Calculated properties

1. Rb2AgHgF6 (Fm-3m): DFT (r2SCAN) magnetization M 0.00 Bohr magnetons per atom
2. Ni₆AlSi (P4/mmm): DFT (r2SCAN) magnetization M 0.15 Bohr magnetons per atom
3. Li₃Pu₃SnS₈ (R3̄m): DFT (r2SCAN) magnetization M 1.00 Bohr magnetons per atom
4. Pb₂Cu(OH)₄Cl₂ (P4mm): r2SCAN+rVV10 magnetization M 0.00 Bohr magnetons per atom
5. Rb₂PuBr₄Cl₂ (C2/m): r2SCAN+rVV10 magnetization M 0.00 Bohr magnetons per atom
6. Sc9Zr4Al11 (Cmmm): DFT (r2SCAN) magnetization M 0.03 Bohr magnetons per atom
7. RbLi₆OsO₆ (R3̄m): DFT (r2SCAN) magnetization M 0.00 Bohr magnetons per atom
8. USeI (Pmmn): r2SCAN+rVV10 magnetization M 0.00 Bohr magnetons per atom
9. ScCo2NiB (P4/mmm): DFT (r2SCAN) magnetization M 0.00 Bohr magnetons per atom
10. Ni₅S₈ (F4̄3m): DFT (r2SCAN) magnetization M 0.00 Bohr magnetons per atom
11. BaPtAsO₆ (P312): DFT (r2SCAN) magnetization M 0.11 Bohr magnetons per atom
12. Cs₄Na₃CeF₁₂ (Im3̄m): DFT (r2SCAN) magnetization M 0.05 Bohr magnetons per atom